| crystal | symmetry | system | method | remark | result |
|---|---|---|---|---|---|
| clean (111) surface of nickel | - | surface Ni atom (bonded to 9 Ni, and to Mo of the adsorbate; level with the adsorbate-free surface's top heavy atom) beside the adsorbed product of the step MoO2Cl2 → MoO2Cl* + Cl*, coverage 1.20 per nm² | PBEsol ΔSCF on r2SCAN+rVV10 geometries | its lab check passed, but had no case like this; its calibration, in a metal, may not carry over; the product may have lower forms; about the mean of a spin-split line | EB(Ni 2p3/2) (EF = 0, calibrated to one experimental line) 852.52 eV |
| wurtzite ZnO | - | (Li_i + Cu_Zn) complex, charge 0, Cs symmetry | HSE06 at r2SCAN's lattice | - | average Li–O bond length over 2 bonds to the defect Li 1.850 Å |
| non-crystalline In–Ga–Zn oxide with [In]:[Ga]:[Zn] = 1:1:2 | - | O atom (bonded to 1 In, 1 Ga and 2 Zn; 3.09 Å from the defect) at an O vacancy holding one H (charge +1; as H on metal; the missing O was bonded to 2 In and 2 Zn; nearest metals Zn at 1.7 Å, In at 2.2 Å, In at 2.5 Å, Zn at 2.7 Å and Ga at 3.2 Å) | r2SCAN meta-GGA | such values missed their lab check; a learned potential made the glass | C_Q (e²qQ/h) of ¹⁷O -2.23 MHz; electric-field-gradient (EFG) asymmetry η 0.47 |
| bond scission of adsorbed SiF4 that gives SiF3* and F* on iridium (100) | - | - | harmonic transition-state theory on rev-vdW-DF2 | this method missed its lab check on barriers | log10 of the forward rate constant in s⁻¹ at 200 °C 3.1; log10 of the forward rate constant in s⁻¹ at 300 °C 4.6; log10 of the forward rate constant in s⁻¹ at 400 °C 5.7; log10(k_rev/s⁻¹) at 300 °C, per site at unit coverages 6.4; log10 of the reactive sticking coefficient at 300 °C -8.7 |
| rutile GeO2 | P42/mnm | Co_i | r2SCAN with HSE06 band edges | a lower state may be missing; less sure for a partly filled d or f shell; an unsure finite-size correction; the host's gap may be too narrow | (2+/3+) CTL above the VBM 1.72 eV; (2+/3+) CTL below the CBM 2.03 eV |
| wurtzite AlN | P63mc | (Hf_Al + Hf_Al) complex, charge -1, spin 1/2, about Cs symmetry, nucleus: N with 2 Al at 1.77 to 1.83 Å and 2 Hf at 2.09 Å, 2.09 Å from the atom with the most spin | HSE06 hybrid DFT | - | ¹⁴N HFC principal value Aii (lowest in magnitude) -0.67 MHz; nitrogen-14 hyperfine interaction tensor eigenvalue with the middle absolute value -0.73 MHz; ¹⁴N HFC tensor principal value of greatest magnitude 5.19 MHz; part of the ¹⁴N hyperfine constant a_iso due to core-electron spin polarization -1.49 MHz |
| In-Ga-O in the amorphous phase (In:Ga at. ratio 3:1) | - | Ga atom (bonded to 5 O at 1.88 to 2.04 Å), defect-free, quenched sample 6 | r2SCAN with semicore states | such values missed their lab check; a learned potential made the glass | ⁷¹Ga C_Q 9.2 MHz |
| Ti-doped Σ9 (114)[1-10] symmetric tilt grain boundary of fcc Rh | - | one solute atom per 1.23 nm² | r2SCAN meta-GGA | not checked against measurements; the host has moments that may be an artifact; the fracture surfaces are metastable | surface segregation energy from a substitutional site in bulk Rh, solute at its most stable site on either fracture surface (negative if bound) -0.57 eV |